Computed values

When AlGaIn2Te4 (I-42m) is calculated with GW (G0W0@HSE06), the calculated energy gap is 0.53 eV.
We ran DFT (LDA) on As2Bi3GaIn4 (R3m) and found that its calculated energy gap is 0.00 eV.
When HfTi4S4Se6 (P3m1) (-3.6% uniaxial strain along [1-100], other dimensions held) is calculated with optB88-vdW, the calculated energy gap is 0.00 eV.
We ran DFT-r2SCAN on CsF6HfTl (P312) and found that its calculated energy gap is 5.51 eV.
When orthorhombic BaSi2 (Pnma) (-3% uniaxial strain along [010], other dimensions held) is calculated with DFT (LDA), the calculated energy gap is 0.72 eV. In the lab, unstrained BaSi2 (orthorhombic BaSi2 type, Pnma) shows a band gap of 1.3 eV (300 K, indirect).
We ran DFT-PBEsol on GeSn (F-43m) and found that its calculated energy gap is 0.00 eV.
We ran DFT-HSE06 on Ga3AlN3Sb (Cm) (+1.2% biaxial strain in the (001) plane) (remark: doubtful) and found that its calculated energy gap is 0.33 eV.
When Cl3Cs2K (P-3m1) (same cell size and shape as Cs2KBr3) is calculated with HSE03, the calculated energy gap is 5.51 eV.